Calculated properties

With r²SCAN, we obtain for the (110) surface of LaNiBN (P4/nmm) (ending in half a plane of Ni over LaBN) a surface energy of 1.17 J/m2.
With r2SCAN+rVV10, we obtain for the (001) surface of Sm(NH2SO3)3·H2O (P-1) (ending in O (out of SO) over half a plane of O, H, S (out of SO) and N2HO) a surface energy of 0.45 J/m2.